DFT results

Mn2CoGe in #123 | PBEsol (remark: without LO-TO splitting) | ω_max(Γ): 316 cm^-1
AlGaS2Se in #36 | MACE-MPA-0+D3(BJ) (machine-learned potential) (remark: without LO-TO splitting) | ω_max(Γ): 383 cm^-1
Ti2FeN in #194 | LDA (remark: doubtful; without LO-TO splitting) | ω_max(Γ): 609 cm^-1
Rh2Ni3 in #139 | PET-OMat-S (machine-learned potential) (remark: without LO-TO splitting) | ω_max(Γ): 254 cm^-1
Pd9Ni2Se in #123 | MACE-MPA-0 (machine-learned potential) (remark: without LO-TO splitting) | ω_max(Γ): 208 cm^-1
CsIBr2 in #194 | WC (remark: without LO-TO splitting) | ω_max(Γ): 208 cm^-1
PuRu in #221 | PET-OMat-S (machine-learned potential) (remark: without LO-TO splitting) | ω_max(Γ): 117 cm^-1
FePd6Ni in #123 | MACE-MPA-0 (machine-learned potential) (remark: without LO-TO splitting) | ω_max(Γ): 210 cm^-1